- Co(acac)3 adsorbed on Co/Si-terminated CoSi(100) precovered with 14.1 Si per nm², 1.56 nm² cell, acac: acetylacetonate: RPBE//rev-vdW-DF2 (remark: the same calculation in rev-vdW-DF2 missed its lab check on clean surfaces; the surface itself rearranges) adsorption energy (negative if bound) 1.86 eV, change in adsorption energy from the clean surface (positive if weaker) 1.07 eV
- breaking of the Ga-As bond in a cluster model of GaAs, Ga(OH)$_{2}$(H$_{2}$O)-AsH$_{2}$, on reaction with HF in the aqueous phase, 1 further explicit water, [etchant] = 1 M, path with the metal binding the incoming group first: ωB97M-V/C-PCM//B3LYP-D4 (remark: this method missed its lab check; the change with temperature is unreliable; the metal has fewer neighbors than in many solids, so may react far more easily than its film; the metal may hold too few waters; ωB97M-V's barriers on metals are below measured ones) log10 of the Eyring rate per bond in s⁻¹ (80 °C, 1 mol/L of etchant) -0.4
- a single F adatom on bare wurtzite ZnO(10-10): DFT-PBEsol (remark: not checked against measurements) adsorption energy from the free atom (negative if bound) -3.081 eV
- initially bare diamond(100), with symmetric dimers (2×1), after adsorbing 1.0 HCl per nm², 1.01 nm^2 surface supercell: r²SCAN+rVV10 (remark: r2SCAN+rVV10's magnetism here may be an artefact) mean Bader charge before the modification (surface C bonded to 1 Cl of the added atoms) -0.04 e, mean Bader charge after the modification (surface C bonded to 1 Cl of the added atoms) 0.14 e, mean length of the intact back bonds to C before the modification (surface C bonded to 1 Cl of the added atoms) 1.470 Å, mean length of the intact back bonds to C after the modification (surface C bonded to 1 Cl of the added atoms) 1.559 Å
- BP (F-43m) with Se on 1.56% of the P sites (6.7×10²⁰ cm⁻³), periodic array of neutral dopants, at the undoped r2SCAN lattice, no spin-orbit coupling: HSE06 on r²SCAN geometries (remark: this method missed its lab check) optical effective mass (undoped host with as many electrons in rigid bands) 0.371 m_e, unscreened plasma energy (undoped host with as many electrons in rigid bands) 1.58 eV
- uncovered Si(100)-p(2×2) with buckled surface dimers, reaction Ti(NMe2)4 → Ti(NMe2)3* + NMe2* (dissociative adsorption), periodic surface cell, 1.18 nm²: r²SCAN+rVV10 zero-point correction to the adsorption energy before reaction 0.02 eV
- Si vacancy (V_Si) near the SiO$_{2}$/4H-SiC(1$\bar{1}$00) interface, 1.1 Å from interface 2 inside the 4H-SiC, coordinated by 3 C and 1 O: DFT-HSE06 (remark: one site in one model; the defect moves or rebonds away from this site; includes a wider rearrangement of the stack; its rebonding leaves an atom further out short of a bond; a broken-symmetry spin state; this method missed its lab check) effective correlation energy U (charge 0) 0.73 eV, effective correlation energy U (charge -1) -0.27 eV
- a-In-Ga-O (cation ratio In:Ga = 1:2), Ga atom (bonded to 4 O at 1.82 to 1.88 Å) (the lower in coupling of 2 such), melt-quench model no. 5, without defects: LAK on r²SCAN geometries (remark: such values missed their lab check; a learned potential made the glass) quadrupole coupling C_Q of ⁷¹Ga -13.6 MHz
- amorphous mixed oxide of indium, gallium and zinc in the atomic proportions 2:3:1, O atom (bonded to 3 Ga; 2.72 Å from the defect) at interstitial H (charge +1; as a hydroxyl; nearest metals Ga at 2.3 Å, Ga at 2.5 Å, Ga at 2.5 Å, Ga at 2.9 Å and Zn at 3.0 Å): DFT-r2SCAN (remark: not checked against measurements; a learned potential made the glass; includes a lasting rearrangement of the glass; without the cell's charged background, about 0.2 eV higher per unit of positive charge; with the core hole its sign may differ) initial-state O 1s binding-energy shift (relative to its element's mean in the defect-free film) 0.21 eV, initial-state O 1s binding-energy shift (relative to the same atom without the defect) 0.19 eV
- Ni$_{3}$Al in the amorphous state, quenched melt, moments initialised ferromagnetically, phonons neglected: r²SCAN + Kubo-Greenwood on PBEsol geometries (remark: the same calculation in PBEsol missed its lab check on glasses; this functional tends to overestimate metals' moments; a learned potential made the glass) residual resistivity of one spin channel alone (spin parallel to the starting moments) 110 μΩ cm, residual resistivity of one spin channel alone (spin antiparallel to the starting moments) 220 μΩ cm
- monoclinic HfO$_{2}$ (space group P2$_{1}$/c, no. 14), C-Ta pair (C$_{\mathrm{O}}$–Ta$_{\mathrm{Hf}}$), charge +2, spin 1/2, on the O site with 3 Hf at a mean 2.08 Å, about C1 symmetry, nucleus: Hf with 7 O at 2.03 to 2.24 Å, 3.11 Å from the atom with the most spin: PBEsol on HSE06 geometries (remark: hardly checked against measurements for such a metal; the isotropic part lacks core polarization) isotropic ¹⁷⁷Hf hyperfine coupling a 30.7 MHz, axial ¹⁷⁷Hf hyperfine coupling b (A∥ = a + 2b) 2.21 MHz
- 4H-SiC, F-Si pair (F$_{\mathrm{C}}$–Si$_{\mathrm{C}}$), 4H phase, q = +3, C lattice site with 4 C–Si distances of 1.89 Å: DFT-r2SCAN (remark: such values missed their lab check; the frozen core may make Si's shifts 10 to 20% too large) initial-state Si 2p binding-energy shift from the perfect crystal (one atom 1.3 Å from the defect's centre) 1.63 eV, initial-state Si 2p binding-energy shift from the perfect crystal (one atom 1.6 Å from the defect's centre) -1.39 eV, initial-state Si 2p binding-energy shift from the perfect crystal (mean over 2 atoms 2.8 Å from the defect's centre, the lower in value of 2 sorts there) 0.56 eV, initial-state Si 2p binding-energy shift from the perfect crystal (one atom 2.8 Å from the defect's centre, the higher in value of 2 sorts there) 2.01 eV, initial-state Si 2p binding-energy shift from the perfect crystal (one atom 2.9 Å from the defect's centre) 2.03 eV, initial-state Si 2p binding-energy shift from the perfect crystal (one atom 3.3 Å from the defect's centre) 2.06 eV
- diamond-cubic Ge (space group Fd$\bar{3}$m, no. 227), As-In pair (As$_{\mathrm{Ge}}$–In$_{\mathrm{Ge}}$), at the measured lattice, charge 0, atom: As with 3 Ge at 2.46 Å and 1 In at 2.62 Å, part of the defect: PBEsol ΔSCF on r²SCAN geometries (remark: such values missed their lab check; one k-point can split like atoms by about 0.3 eV; less sure, as charge may have moved towards the hole) core-level As 3d binding-energy shift (relative to As on Ge's site at charge +1) -0.50 eV
- HfZrO$_{4}$ (space group Pc, no. 7), F-Sc pair (F$_{\mathrm{O}}$–Sc$_{\mathrm{Hf}}$), polar orthorhombic phase, Hf and Zr in alternate (001) planes, charge +1, spin 1/2, on the O site with 2 Hf and 1 Zr at a mean 2.11 Å, about C1 symmetry, nucleus: O with 2 Zr at 2.16 to 2.27 Å and 1 Sc at 2.25 Å, with the most spin: DFT-HSE06 (remark: a lower, rearranged state exists) principal ¹⁷O hyperfine value (smallest in size) 74.2 MHz, principal ¹⁷O hyperfine value (middle in size) 75.4 MHz, principal ¹⁷O hyperfine value (largest in size) -290 MHz, core-polarization part of the isotropic ¹⁷O hyperfine coupling 104 MHz
- Pd_6/1T-HfS$_{2}$ (monolayer), adsorption only, no surface reaction: DFT-PBEsol (remark: the same calculation in r2SCAN+rVV10 missed its lab check; a larger cell may hold a lower, longer shape) energy of the heaped or upright form less the flat-lying form 0.31 eV
- loss of one Cl atom from adsorbed SiCl$_{2}$OH to the surface, forming SiClOH* and Cl*, on Si-terminated Mo$_{5}$Si$_{3}$(110): r²SCAN+rVV10//rev-vdW-DF2 (remark: not checked against measurements) reaction energy (each species adsorbed separately) -0.46 eV